{"compound": "CsRbNa4Ag6P4", "space_group": "P2/m, no. 10", "method": "DFT-HSE06", "volume per atom [Å³/atom]": 24.8}
{"compound": "Au8Al", "space_group": "C2/m, no. 12", "method": "DFT-HSE06", "DOS within ~0.2 eV of E_F [states/eV per atom]": 0.239}
{"compound": "MgLa2Zn", "space_group": "Fm-3m, no. 225", "system": "neutral Mg-on-La antisite defect (Mg_La), 32-atom cell", "method": "DFT-r2SCAN", "DOS within ~0.4 eV of E_F [states/eV per atom]": 0.931}
{"compound": "Hf4TiN5", "space_group": "I4/m", "system": "(001) surface, 6.7 Å film", "method": "DFT-HSE06", "DOS within ~0.2 eV of E_F [states/eV per atom]": 0.257}
{"compound": "Ag2CrBr6", "space_group": "R-3, no. 148", "system": "2D sheet, 1 layer", "method": "optB88-vdW", "DOS within ~0.2 eV of E_F [states/eV per atom]": 1.071, "DOS spin polarization near E_F [%]": 17.07, "largest single-site spin moment (m_max) [μB]": 2.882}
{"compound": "Ca2SnS4", "space_group": "Pbam", "method": "DFT-r2SCAN", "formation energy [eV per atom]": -1.60}
{"compound": "HfZr2C3", "space_group": "P-3m1, no. 164", "method": "DFT-r2SCAN", "DOS within ~0.2 eV of E_F [states/eV per atom]": 0.128}
{"compound": "Ti2TaFe", "space_group": "P4/mmm, no. 123", "system": "(1 1 0) facet, 12.6 Å film", "method": "DFT-HSE06", "WF [eV]": 4.35}
{"compound": "Rb2CaCl2I2", "space_group": "I4/mmm, no. 139", "system": "(1 0 0) facet, 5.3 Å film", "method": "optB88-vdW", "remark": "doubtful: it includes the strain energy of another functional's geometry", "specific surface energy [J/m²]": 0.29}
{"compound": "In3GaSe4", "space_group": "P3m1, no. 156", "system": "Zn on the Ga site (Zn_Ga), 1 in 4", "method": "r2SCAN+D3(BJ)", "lattice constant a [angstrom]": 3.969, "unit cell dimension c [angstrom]": 16.38, "mean dopant-site bond length (CN = 4) [angstrom]": 2.523, "per-atom volume change ΔV/V_0 [%]": -1.186}
{"compound": "Ag2GeO3", "space_group": "Cmc21, no. 36", "system": "(1 0 0) facet, 4.8 Å film", "method": "MS-PBEl", "EA [eV]": 4.09}
{"compound": "HfTiVS4Te2", "space_group": "Cm, no. 8", "method": "HSE06+D3(BJ)", "total magnetic moment per atom [Bohr magnetons per atom]": 0.20}